- CO2 (carbon dioxide) (space group C2221, #20): MS-PBEl (remark: doubtful) hole eff. mass (directional harmonic avg.) 2.433 m₀
- Ca2SnO4 (dicalcium stannate) (space group I4/mmm, #139): TASK hole eff. mass (directional harmonic avg.) 1.303 m₀
- Ge2 Hf2 O10 Ti1 (space group R3m, #160), using the Hf2Zr2TiO10 cell parameters: PBEsol hole eff. mass (directional harmonic avg.) 0.997 m₀
- θ-aluminum(III) oxide, under uniaxial strain of +2.4% in the [100] direction: mBJ hole eff. mass (directional harmonic avg.) 4.164 m₀
- ordered Al2Si1.5Ge0.5O7 (space group R-3m, #166): mBJ hole eff. mass (directional harmonic avg.) 1.324 m₀
- Cl6 Ga1 Sb1 (space group R-3, #148): GLLB-SC hole eff. mass (directional harmonic avg.) 1.619 m₀
- C2H7N3O2 (space group P-1, #2), at 2 GPa: MS1 hole eff. mass (directional harmonic avg.) 3.113 m₀
- Mg3WN4 (space group I-42m): PBEsol hole eff. mass (directional harmonic avg.) 2.688 m₀, modulus of rigidity (Hill average) 61.10 GPa, Young's modulus (Voigt–Reuss–Hill average) 158.6 GPa, elastic stiffness constant C11 185.7 GPa, elastic stiffness constant C12 99.41 GPa
- ordered Ba0.5Sr0.5Nb2O6 (space group P2/m, #10), ε_biax = -1.2% in the (100) plane: PBEsol (remark: doubtful) hole eff. mass (directional harmonic avg.) 1.746 m₀
- Hf1 Pt1 S4 (space group P1, #1), at 6 GPa: r2SCAN+rVV10 hole eff. mass (directional harmonic avg.) 0.613 m₀
- ordered NaNbSe1.5Te0.5 (space group P3m1, #156): LDA hole eff. mass (directional harmonic avg.) 0.764 m₀
- SrCd2F6 (space group C2/m): PBEsol (remark: doubtful) hole eff. mass (directional harmonic avg.) 5.187 m₀
- Cd1 N2 Ti1 (space group P3m1, #156), using the ZnTiN2 cell parameters: r2SCAN hole eff. mass (directional harmonic avg.) 0.428 m₀
- wurtzite BP (space group P63mc), +6.75% shear strain between [1-100] and [11-20]: mBEEF hole eff. mass (directional harmonic avg.) 0.351 m₀, strain energy per atom 31.24 meV/atom, τ_shear 12.86 GPa
- ordered AlSe0.5S0.5 (space group P2/m, #10): r2SCAN hole eff. mass (directional harmonic avg.) 1.021 m₀, modulus of rigidity (Hill average) 18.25 GPa, Young's modulus (Voigt–Reuss–Hill average) 47.19 GPa, isotropic Poisson ratio (VRH) 0.293, isotropic aggregate VP 4.761 km/s
- C12H10Cl2ZnN2O4 (space group P-1, #2), under uniaxial strain of +3% in the [100] direction: rVV10 (remark: doubtful) hole eff. mass (directional harmonic avg.) 1.911 m₀